Computed values

## clean ruthenium (0001) surface, RuO4 adsorbed on a full inhibitor layer of acetic acid (bound by AcOH → C2H3O2* + ½ H2; 7.6 per nm²), less one molecule per cell,, simulation cell cross-section 1.57 nm²
rev-vdW-DF2//r2SCAN+rVV10 results
remark: not checked against measurements; its electronic state is in doubt
molecular adsorption energy (negative if bound): -3.53 eV

## a-HfO₂ with a surface OH coverage of 6.7 per nm², bis(ethylcyclopentadienyl)ruthenium adsorbed on a full inhibitor layer of butanethiol (bound by BuSH + OH* → C4H9S* + H2O; 3.3 per nm²), simulation cell cross-section 1.19 nm²
HSE06-D3(BJ)//r2SCAN+rVV10 results
remark: not checked against measurements; one patch of a glass that a learned potential made
molecular adsorption energy (negative if bound): -0.83 eV

## a-SiO₂ with a surface OH coverage of 4.1 per nm², bis(cyclopentadienyl)ruthenium adsorbed on a full inhibitor layer of (dimethylamino)trimethylsilane (bound by SiMe3(NMe2) + H* → SiC3H9* + C2H7N; 2.8 per nm²), simulation cell cross-section 1.45 nm²
r2SCAN+rVV10 results
remark: not checked against measurements; one patch of a glass that a learned potential made; the slab has a lower form
molecular adsorption energy (negative if bound): -0.54 eV

## clean tungsten (110) surface, 1-hexyne adsorbed, simulation cell cross-section 1.13 nm²
RPBE//r2SCAN+rVV10 results
remark: not checked against measurements
molecular adsorption energy (negative if bound): -3.24 eV

## clean copper (111) surface, (diisopropylamino)silane adsorbed on a full inhibitor layer of butanethiol (bound by BuSH → C4H9S* + ½ H2; 6.1 per nm²), less one molecule per cell,, simulation cell cross-section 1.48 nm²
rev-vdW-DF2//r2SCAN+rVV10 results
remark: not checked against measurements
molecular adsorption energy (negative if bound): -0.47 eV

## a-Al₂O₃ with a surface OH coverage of 7.2 per nm², H2 adsorbed on a full inhibitor layer of aniline (bound by aniline + OH* → C6H6N* + H2O; 4.5 per nm²), simulation cell cross-section 1.11 nm²
optB88-vdW//r2SCAN+rVV10 results
remark: r2SCAN+rVV10 missed its lab check on layers' densities and losses; one patch of a glass that a learned potential made; the slab has a lower form
molecular adsorption energy (negative if bound): -0.10 eV

## bare Mo(110), tetraisopropoxohafnium adsorbed, 1.54 nm² cell
rev-vdW-DF2//r2SCAN+rVV10 results
remark: this method missed its lab check on desorption
molecular adsorption energy (negative if bound): -3.17 eV

## a-Ta₂O₅ with a surface OH coverage of 4.7 per nm², tetrakis(dimethylamido)hafnium adsorbed on a full inhibitor layer of butylphosphonic acid (bound by BuPO3H2 + OH* → PC4H10O3* + H2O; 4.7 per nm²), simulation cell cross-section 1.27 nm²
HSE06-D3(BJ)//r2SCAN+rVV10 results
remark: not checked against measurements; one patch of a glass that a learned potential made; the slab has a lower form
molecular adsorption energy (negative if bound): -0.72 eV

## amorphous Si₃N₄ surface with 4.3 NH₂ nm⁻² and 4.3 NH nm⁻², (cyclopentadienyl)trimethoxohafnium adsorbed on a full inhibitor layer of acetic acid (bound by AcOH + NH2* → C2H3O2* + NH3; 4.3 per nm²), simulation cell cross-section 1.16 nm²
HSE06-D3(BJ)//r2SCAN+rVV10 results
remark: not checked against measurements; one patch of a glass that a learned potential made; the slab has a lower form
molecular adsorption energy (negative if bound): -0.71 eV

## Si(100)-(2×1), with one H on each dimer atom, carrying the product of Si-H* + RuCpEt(CO)2 → Si-RuEt(CO)2* + CpH, H2 adsorbed, simulation cell cross-section 1.18 nm²
r2SCAN+rVV10 results
remark: not checked against measurements; includes a rearrangement of the surface
molecular adsorption energy (negative if bound): -0.81 eV

## bare TiN(100) slab, dicarbonyl(methylcyclopentadienyl)(nitrosyl)molybdenum adsorbed on a full inhibitor layer of butanethiol (bound by BuSH → C4H9S* + ½ H2; 5.6 per nm²), less one molecule per cell,, simulation cell cross-section 1.78 nm²
r2SCAN+rVV10 results
remark: not checked against measurements; the reference layer relaxed to a lower form
molecular adsorption energy (negative if bound): -0.58 eV

## OH-covered Cu₂O(100) (5.6 bridging OH per nm²), a model for native Cu oxide, dicarbonyl(methylcyclopentadienyl)(nitrosyl)molybdenum adsorbed, simulation cell cross-section 1.43 nm²
rev-vdW-DF2//r2SCAN+rVV10 results
remark: not checked against measurements
molecular adsorption energy (negative if bound): -0.72 eV